{"compound": "atomic oxygen on a +0.5% strained Os(0001) surface", "method": "BEEF-vdW (Quantum ESPRESSO, free layers: 2, layers: 4)", "differential adsorption energy of oxygen on going from 1/2 to 1 monolayer [eV]": -1.40}
{"compound": "oxygen on a monolayer of Pt on Pd(111) at +7% strain", "method": "r²SCAN (our DFT code, four layers)", "differential adsorption energy of oxygen on going from 1/2 to 1 monolayer [eV]": -0.3}